Calculated properties

1. YSc2Rh3Ni6 (space group C2/m, no. 12): HSE06 (remark: doubtful: it relaxed to a cell whose proportions differ from the given one's by over 8%) density of states within about 0.4 eV of the Fermi level 0.249 states/eV per atom, spin polarisation near the Fermi level -20.26 %, largest spin moment on one atom 0.802 μB, energy of mixing from ScRhNi2 and YRhNi2 in the P4/mmm structure 7.575 meV/atom
2. BaCa5Ga2O2 (space group I4/mmm, no. 139): AM05 density of states within about 0.4 eV of the Fermi level 0.464 states/eV per atom
3. Rh5Co (space group P4/mmm, no. 123), at 6 GPa: BLYP+SOC density of states within about 0.4 eV of the Fermi level 1.374 states/eV per atom, largest spin moment on one atom 1.336 μB, largest orbital moment on one atom, in size 0.065 μB
4. Ti2NiPd5 (space group I4/mmm): r²SCAN density of states within about 0.4 eV of the Fermi level 0.806 states/eV per atom, highest zone-centre vibration of the computed cell 259.8 cm⁻¹, energy of mixing from TiNi3 and TiPd3 in the Pm-3m structure 32.23 meV/atom
5. Ga7P3Bi2Sb2 (space group R3m, no. 160), on the lattice of In7P3Bi2Sb2: MS1 density of states within about 0.4 eV of the Fermi level 0.153 states/eV per atom
6. SrMgAuSiGe (space group C2221): HSE12+SOC density of states within about 0.4 eV of the Fermi level 0.190 states/eV per atom, energy of mixing from SrMgAuSi2 and SrMgAuGe2 in the I-4m2 structure -0.909 meV/atom
7. NbCoPd (space group Imm2, no. 44): LDA density of states within about 0.4 eV of the Fermi level 0.894 states/eV per atom
8. Cr3WSb8 (space group P422, no. 89), -3.6% biaxial strain in the (110) plane: r2SCAN+rVV10 density of states within about 0.4 eV of the Fermi level 0.504 states/eV per atom, spin polarisation near the Fermi level 22.37 %, largest spin moment on one atom 3.587 μB, energy relative to the unstrained cell 29.18 meV/atom, mean in-plane stress, positive in tension -6.410 GPa
9. W2Mo2Si7Ge (space group I4mm, no. 107), at 1.5 GPa: r²SCAN density of states within about 0.4 eV of the Fermi level 0.105 states/eV per atom
10. LuNi3Cu2 (space group P6/mmm, no. 191): PBEsol density of states within about 0.4 eV of the Fermi level 0.829 states/eV per atom, highest zone-centre vibration of the computed cell 356.1 cm⁻¹
11. V2CrW3Pt6 (space group C2/m): HSE06 (remark: not the ground state) density of states within about 0.4 eV of the Fermi level 0.392 states/eV per atom, spin polarisation near the Fermi level 7.00 %, largest spin moment on one atom 3.386 μB
12. AuZn (space group Pmma), on the lattice of AuAg: r²SCAN density of states within about 0.4 eV of the Fermi level 0.312 states/eV per atom, highest zone-centre vibration of the computed cell 125.9 cm⁻¹
13. La4SnSe2S (space group I4/mmm, no. 139): rev-vdW-DF2 density of states within about 0.4 eV of the Fermi level 0.411 states/eV per atom, energy of mixing from La4SnSe3 and La4SnS3 in the I4/mmm structure 0.792 meV/atom
14. In3NAsSb (space group Cm, no. 8): LDA density of states within about 0.4 eV of the Fermi level 0.190 states/eV per atom
15. TiNb3Ru (space group R3m, no. 160): LDA density of states within about 0.4 eV of the Fermi level 0.867 states/eV per atom, energy of mixing from Ti4Ru and Nb4Ru in the R-3m structure 19.98 meV/atom
16. Pt3Te2Se4 (space group Cm, no. 8): r²SCAN density of states within about 0.4 eV of the Fermi level 0.291 states/eV per atom